Simulation summary

Formula, Case, Method, Intrinsic atomic orbital charge on Mn [e], Intrinsic atomic orbital charge on the Br ligand [e], Mean intrinsic atomic orbital charge per water ligand [e], Intrinsic atomic orbital charge on the most positive H [e], Spin population on Mn
[MnBr(H2O)5]⁺ in aqueous solution, "octahedral, sextet", ωB97M-V/SMD//B3LYP-D4 with no outer waters, 1.41, -0.80, 0.08, 0.432, 4.80